B3LYP-D4/C-PCM run on second transition state in the aqueous cleavage of the Si-Si bond of SiH2(OH)-SiH3 (a cluster model of silicon) by water (helped by NH3), 3 further explicit waters, etchant at 1 mol/L, associative path; at this point: Si-Si breaks finished: distance between the central Si and the leaving Si = 2.959 angstrom, magnitude of the unstable-mode frequency = 127 1/cm
B3LYP-D4/C-PCM run on third transition state in the aqueous cleavage of the Si-Si bond of SiH3-SiH3 (a cluster model of silicon) by water, 6 further explicit waters, in pure water, associative path; at this point: H transfer finished: distance between the central Si and the leaving Si = 4.149 angstrom, magnitude of the unstable-mode frequency = 183 1/cm
B3LYP-D4/C-PCM run on third transition state in the aqueous oxidation of the Si-Si bond of Si(OH)3-Si(GeH3)3 (a cluster model of SiGe) by peracetic acid, 3 further explicit waters, etchant at 1 mol/L, multistep oxidation; at this point: Si-O forms, Si-Si breaks, O-O breaks and H transfer finished: distance between the central Si and the leaving Si = 2.427 angstrom, magnitude of the unstable-mode frequency = 425 1/cm
B3LYP-D4/C-PCM run on intermediate in the aqueous oxidation of the Si-Si bond of Si(OH)3-SiH2BH3⁻ (a cluster model of boron-doped silicon) by HO2⁻, 3 further explicit waters, etchant at 1 mol/L, multistep oxidation; at this point: adduct (remark: continuum solvation is poor at so high a charge) finished: distance between the central Si and the leaving Si = 2.376 angstrom
B3LYP-D4/C-PCM run on first transition state in the aqueous cleavage of the Si-Si bond of SiH(NH2)2-SiH3 (a cluster model of silicon-rich nitride) by HF, 3 further explicit waters, etchant at 1 mol/L, associative path; at this point: Si-F forms finished: distance between the central Si and the leaving Si = 2.333 angstrom, magnitude of the unstable-mode frequency = 73 1/cm, internuclear distance of the nascent Si–F bond = 2.448 angstrom, bond angle between the attacking and departing groups = 72 deg
B3LYP-D4/C-PCM run on first intermediate in the aqueous cleavage of the Si-Si bond of SiF3-Si(OH)3 (a cluster model of silicon) by HF, 3 further explicit waters, etchant at 1 mol/L, associative path; at this point: adduct finished: distance between the central Si and the leaving Si = 2.363 angstrom, interatomic distance between Si and O in the new bond = 2.139 angstrom, bond angle between the newly attached and departing groups = 85 deg
B3LYP-D4/C-PCM run on the first intermediate in the aqueous cleavage of the Si-Si bond of SiH3-SiH3 (a cluster model of silicon) by F⁻, 1 further explicit water, etchant at 1 mol/L, associative path; at this point: adduct finished: distance between the central Si and the leaving Si = 2.349 angstrom, interatomic distance between Si and F in the new bond = 2.023 angstrom, bond angle between the newly attached and departing groups = 82 deg
B3LYP-D4/C-PCM run on intermediate in the aqueous oxidation of the Si-Si bond of Si(OH)3-Si(SiH3)2GeH3 (a cluster model of SiGe) by H2O2, 3 further explicit waters, etchant at 1 mol/L, multistep oxidation; at this point: adduct finished: distance between the central Si and the leaving Si = 2.378 angstrom
B3LYP-D4/C-PCM run on the first intermediate in the aqueous cleavage of the Si-Si bond of Si(SiH3)2F-SiH3 (a cluster model of silicon) by NH2O⁻, 3 further explicit waters, etchant at 1 mol/L, associative path; at this point: adduct finished: distance between the central Si and the leaving Si = 2.333 angstrom, interatomic distance between Si and O in the new bond = 1.732 angstrom, bond angle between the newly attached and departing groups = 101 deg
B3LYP-D4/C-PCM run on first transition state of OH⁻-induced aqueous scission of the Si-Si bond in Si(OH)3-SiH2SiH3, a silicon cluster model, 3 further explicit waters, etchant at 1 mol/L, associative path; at this point: Si-O forms finished: distance between the central Si and the leaving Si = 2.332 angstrom, magnitude of the unstable-mode frequency = 139 1/cm, internuclear distance of the nascent Si–O bond = 2.444 angstrom, bond angle between the attacking and departing groups = 78 deg
B3LYP-D4/C-PCM run on second intermediate in the aqueous cleavage of the Si-Si bond of SiF3-SiH2CH3 (a cluster model of carbon-doped silicon) by water, 3 further explicit waters, in pure water, associative path; at this point: adduct finished: distance between the central Si and the leaving Si = 2.358 angstrom
B3LYP-D4/C-PCM run on transition state in the aqueous oxidation of the Si-Si bond of SiH2-Si on an edge of a ten-atom cage cut from silicon and capped with H, as on a (100) face (a cluster model of silicon) by H2SO5, 3 further explicit waters, etchant at 1 mol/L, its parts already together, one-step oxidation; at this point: 2 Si-O bonds form, Si-Si breaks, O-O breaks and 2 H transfers finished: distance between the central Si and the leaving Si = 2.442 angstrom, magnitude of the unstable-mode frequency = 532 1/cm, internuclear distance of the nascent Si–O bond = 1.857 angstrom, bond angle between the attacking and departing groups = 73 deg
B3LYP-D4/C-PCM run on the third transition state in the aqueous cleavage of the Si-Si bond of SiF3-Si(SiH3)(GeH3)2 (a cluster model of SiGe) by F⁻, 3 further explicit waters, etchant at 1 mol/L, associative path; at this point: Si-Si breaks and H transfer finished: distance between the central Si and the leaving Si = 3.569 angstrom, magnitude of the unstable-mode frequency = 38 1/cm
B3LYP-D4/C-PCM run on third intermediate in the aqueous cleavage of the Si-Si bond of SiF2-Si on an edge of a ten-atom cage cut from silicon and capped with H, as on a (100) face (a cluster model of silicon) by water (helped by NH3), 3 further explicit waters, etchant at 1 mol/L, associative path; at this point: with the bond broken and a new group on the center finished: distance between the central Si and the leaving Si = 4.152 angstrom, interatomic distance between Si and O in the new bond = 1.627 angstrom, bond angle between the newly attached and departing groups = 43 deg
B3LYP-D4/C-PCM run on third transition state along the aqueous NH2O⁻ etching pathway of silicon, modeled as Si-Si bond cleavage in the SiH(SiH3)(OH)-SiH3 cluster, 3 further explicit waters, etchant at 1 mol/L, associative path; at this point: H transfer finished: distance between the central Si and the leaving Si = 4.079 angstrom, magnitude of the unstable-mode frequency = 987 1/cm
B3LYP-D4/C-PCM run on the second intermediate in the aqueous cleavage of the Si-Si bond of Si(SiH3)3-SiH3 (a cluster model of silicon) by NH2O⁻, 3 further explicit waters, etchant at 1 mol/L, associative path; at this point: with the bond broken and a new group on the center finished: distance between the central Si and the leaving Si = 3.820 angstrom, interatomic distance between Si and O in the new bond = 1.717 angstrom, bond angle between the newly attached and departing groups = 178 deg